First-principles data

formula	symmetry	case	functional	result	observed
PbLa2Br2	P-3m1	-	r²SCAN+rVV10	magnetic moment 0.00 Bohr magnetons per atom	-
SnHfRh2	No. 139	(100) slab	r2SCAN	work function φ 4.21 eV	-
Ba9Ca17PdO27	P3m1	-	PBEsol	K0 98 GPa	-
W2TeS3	Imm2	-	r²SCAN+rVV10	mean atomic volume 20.6 Å^3/atom	-
ZrBiO3F	No. 2	-	r²SCAN+rVV10	computed band gap 3.63 eV	-
Ge3TeSe2	Cmc21	-	r²SCAN+rVV10	magnetic moment 0.00 Bohr magnetons per atom	-
CrMn2Pb2O9	No. 2	-	r²SCAN+U	computed band gap 1.75 eV	-
PtGe2	No. 58	-	r2SCAN	computed band gap 0.00 eV	band gap 0 eV (metallic, no gap)
NiAs-type SnPt	-	-	r²SCAN with the RPA's correction	RPA-corrected mean E_vac for a set of vacancies 1.66 eV	-
Ca2Zn7	R-3m	(11-20) surface	r2SCAN	γ_surf 1.00 J/m²	-
Ba2CdGe2O7	P-421m	-	HSE06	computed band gap 4.66 eV	-
Zn2NiTi	No. 216	(110) slab	r2SCAN	DFT-r2SCAN adsorption energy of atomic hydrogen -1.00 eV; ΔE_ads(OH) at the r²SCAN level -1.92 eV; r2SCAN adsorption energy of H relative to that of OH 0.92 eV	-